Computed values

Q: What does r2SCAN with HSE06 band edges give for Se_S in Mg₆Se₅S in C2/m, monoclinic (optimal growth conditions for forming the defect)?
A: The energy of defect formation with the Fermi level at the gap centre is -0.05 eV.

Q: What does r2SCAN give for Ti₃C₂N in Immm, orthorhombic?
A: The shortest Ti–C distance is 2.14 Å and the shortest Ti–N distance is 2.15 Å.

Q: What does r2SCAN give for neutral V_Mg in MgAg₂In in Fm3̄m, cubic (Mg-rich chemical potentials)?
A: The formation enthalpy is 0.75 eV.

Task: estimate the r2SCAN result for the MgZn₂S₃ (100) surface in Cmc2₁, orthorhombic (ZnS-terminated, with MgS beneath).
Answer: surface energy per unit area 0.49 J/m²

Q: What does HSE06 give for the (110) surface of CuAlGeS4 in I-4 (ending in half a plane of GeS2 over CuAlS2, from the bulk band edges)?
A: The electron affinity χ is 3.71 eV.

Task: estimate the r2SCAN with HSE06 band edges result for Nᵢ in Be₂PN₃ in Cmc2₁, orthorhombic.
Answer: (-3/-1) transition level above the valence band 5.69 eV and (-3/-1) transition level below the conduction band 0.64 eV

Q: What does r2SCAN give for Al_Ga–C_O in monoclinic Ga₂O₃ (remark: Al_Ga–C_O(+4) has rearranged away from the named sites; Al_Ga–C_O(+2) has rearranged away from the named sites; the host may rearrange around Al_Ga–C_O(+2))?
A: The (+2/+4) transition level above the valence band is 1.29 eV.

Task: estimate the r2SCAN with HSE06 band edges result for O_F in SrZnPF in P4/nmm, tetragonal (optimal growth conditions for forming the defect).
Answer: charge-state 0 formation energy (E_F at the VB maximum) 1.58 eV and charge-state -1 formation energy (E_F at the VB maximum) 1.63 eV

Q: What does r2SCAN+U give for the CaTiF₅ (110) surface in C2/c, monoclinic (F-terminated, with F and Ca beneath, from the bulk band edges)?
A: The ionization potential is 5.07 eV.

Q: What does r2SCAN give for the (010) surface of ZrRhZn in Cmcm (ending in 2 Zn over Rh)?
A: The work function Φ is 4.17 eV.

Task: estimate the DD-RSH-CAM result for Te on Ga's site in Ga2TeS2 in Cc (site 4a at 0 0.07 0).
Answer: (-1/0) acceptor level above the valence band 1.43 eV, (-1/0) acceptor level below the conduction band 1.47 eV, (-2/-1) double acceptor level above the valence band 2.28 eV, (-2/-1) double acceptor level below the conduction band 0.62 eV, (-3/-2) triple acceptor level above the valence band 2.65 eV and (-3/-2) triple acceptor level below the conduction band 0.25 eV

Task: estimate the r2SCAN result for the (011) face of Na₂TmWO₄(PO₄) in Ibca, orthorhombic (Na-terminated, with Tm beneath, from the bulk band edges) (remark: 4f levels left out).
Answer: electron affinity χ 1.05 eV